DFT results

When the 193Ir Mössbauer spectrum of potassium cadmium iridium chloride KCdIrCl6 [P312] is calculated with r2SCAN+rVV10, the iridium isomer shift referenced to metallic iridium is -1.98 mm/s. When the 193Ir Mössbauer spectrum of La2RhIrGe2 [Pmc21] is calculated with r2SCAN meta-GGA, the iridium isomer shift referenced to metallic iridium is 0.55 mm/s. When the 193Ir Mössbauer spectrum of HfRh2Ir [P4/mmm] is calculated with r2SCAN meta-GGA, the iridium isomer shift referenced to metallic iridium is 0.93 mm/s. When the 193Ir Mössbauer spectrum of Mg-Ir-Sn compound MgIr2Sn [Fm-3m] is calculated with r2SCAN meta-GGA, the iridium isomer shift referenced to metallic iridium is -1.26 mm/s and the quadrupole splitting (QS) at the Ir site is 0.00 mm/s. We ran r2SCAN meta-GGA on the 193Ir Mössbauer spectrum of Ni2IrSb [P4/mmm] and found that its iridium isomer shift referenced to metallic iridium is -0.51 mm/s. When the 193Ir Mössbauer spectrum of Ca-Ir-Au compound Ca8IrAu2 [Cm] is calculated with r2SCAN meta-GGA, the iridium isomer shift referenced to metallic iridium is 2.30 mm/s. When the 193Ir Mössbauer spectrum of barium iridium copper nitride Ba2IrCuN [P4/mmm] is calculated with r2SCAN+rVV10, the iridium isomer shift referenced to metallic iridium is 1.80 mm/s. When the 193Ir Mössbauer spectrum of Ti-Rh-Ir compound Ti3RhIr2 [P4/mmm] is calculated with r2SCAN meta-GGA, the iridium isomer shift referenced to metallic iridium is 1.35 mm/s. We ran r2SCAN meta-GGA on the 193Ir Mössbauer spectrum of Ir-V-Ga compound Ir2VGa [P4/mmm] and found that its iridium isomer shift referenced to metallic iridium is 0.40 mm/s. When the 193Ir Mössbauer spectrum of cesium potassium iridium iodide Cs2KIrI6 [Fm-3m] is calculated with r2SCAN+rVV10, the iridium isomer shift referenced to metallic iridium is -1.88 mm/s and the quadrupole splitting (QS) at the Ir site is 0.00 mm/s. When the 193Ir Mössbauer spectrum of Sr-Rh-Ir-Zn compound Sr2RhIrZn6 [R-3m] is calculated with r2SCAN meta-GGA, the iridium isomer shift referenced to metallic iridium is 0.55 mm/s. We ran r2SCAN meta-GGA on the 193Ir Mössbauer spectrum of Ir-Cu-Zn compound IrCu2Zn5 [I4/mmm] and found that its iridium isomer shift referenced to metallic iridium is -0.77 mm/s. We ran r2SCAN meta-GGA on the 193Ir Mössbauer spectrum of La-Mg-Ir-Ag compound La2Mg4IrAg [Amm2] and found that its iridium isomer shift referenced to metallic iridium is 1.48 mm/s. When the 193Ir Mössbauer spectrum of calcium iron iridium oxide Ca2FeIrO6 [C2/m] is calculated with r2SCAN meta-GGA, the iridium isomer shift referenced to metallic iridium is -0.11 mm/s. When the 193Ir Mössbauer spectrum of Mg2IrCu [Fm-3m] is calculated with r2SCAN meta-GGA, the iridium isomer shift referenced to metallic iridium is 0.74 mm/s and the quadrupole splitting (QS) at the Ir site is 0.00 mm/s. We ran r2SCAN meta-GGA on the 193Ir Mössbauer spectrum of Y-Ni-Ir-In compound Y2NiIrIn4 [Amm2] and found that its iridium isomer shift referenced to metallic iridium is 0.01 mm/s. We ran r2SCAN meta-GGA on the 193Ir Mössbauer spectrum of RuIrGaGe [F-43m] and found that its iridium isomer shift referenced to metallic iridium is -1.10 mm/s and its quadrupole splitting (QS) at the Ir site is 0.00 mm/s. When the 193Ir Mössbauer spectrum of Ti-Ir-Cu-Zn compound TiIrCuZn [F-43m] is calculated with r2SCAN meta-GGA, the iridium isomer shift referenced to metallic iridium is 1.38 mm/s and the quadrupole splitting (QS) at the Ir site is 0.00 mm/s. We ran r2SCAN meta-GGA on the 193Ir Mössbauer spectrum of Sr-Ir-Al compound SrIrAl5 [P4/mmm] and found that its iridium isomer shift referenced to metallic iridium is 0.71 mm/s. When the 193Ir Mössbauer spectrum of Sr-Ir-Zn-Ga compound SrIrZn2Ga [P4/mmm] is calculated with r2SCAN meta-GGA, the iridium isomer shift referenced to metallic iridium is 0.66 mm/s. We ran r2SCAN meta-GGA on the 193Ir Mössbauer spectrum of Mg-Fe-Rh-Ir compound MgFeRhIr [F-43m] and found that its iridium isomer shift referenced to metallic iridium is -0.01 mm/s and its quadrupole splitting (QS) at the Ir site is 0.00 mm/s. When the 193Ir Mössbauer spectrum of Y-Rh-Ir compound Y4RhIr [C2/c] is calculated with r2SCAN meta-GGA, the iridium isomer shift referenced to metallic iridium is 2.54 mm/s. When the 193Ir Mössbauer spectrum of Rh-Ir compound Rh2Ir [I4/mmm] is calculated with r2SCAN meta-GGA, the iridium isomer shift referenced to metallic iridium is 0.56 mm/s. We ran r2SCAN meta-GGA on the 193Ir Mössbauer spectrum of Ir-In compound Ir3In7 [Im-3m] and found that its iridium isomer shift referenced to metallic iridium is -0.54 mm/s. When the 193Ir Mössbauer spectrum of AsIrLa4S2 [P2/m] is calculated with r2SCAN+rVV10, the iridium isomer shift referenced to metallic iridium is 3.73 mm/s. We ran r2SCAN meta-GGA on the 193Ir Mössbauer spectrum of Y-Ni-Ir-Ga compound Y2NiIrGa4 [Amm2] and found that its iridium isomer shift referenced to metallic iridium is 0.46 mm/s. We ran r2SCAN meta-GGA on the 193Ir Mössbauer spectrum of Nb-Ir-Zn compound NbIrZn2 [F-43m] and found that its iridium isomer shift referenced to metallic iridium is 1.04 mm/s and its quadrupole splitting (QS) at the Ir site is 0.00 mm/s. When the 193Ir Mössbauer spectrum of Hf-Ir-Zn compound HfIrZn [Cmcm] is calculated with r2SCAN meta-GGA, the iridium isomer shift referenced to metallic iridium is 1.50 mm/s. When the 193Ir Mössbauer spectrum of CaIrAs [I41md] is calculated with r2SCAN meta-GGA, the iridium isomer shift referenced to metallic iridium is 0.49 mm/s. We ran r2SCAN meta-GGA on the 193Ir Mössbauer spectrum of Ir-Hf-Al compound Ir2HfAl [P4/mmm] and found that its iridium isomer shift referenced to metallic iridium is 0.49 mm/s. When the 193Ir Mössbauer spectrum of barium rhodium iridium arsenide BaRhIrAs2 [I-4m2] is calculated with r2SCAN meta-GGA, the iridium isomer shift referenced to metallic iridium is -0.66 mm/s. We ran r2SCAN meta-GGA on the 193Ir Mössbauer spectrum of iridium fluoride IrF4 [P2_12_12_1] and found that its iridium isomer shift referenced to metallic iridium is -1.96 mm/s.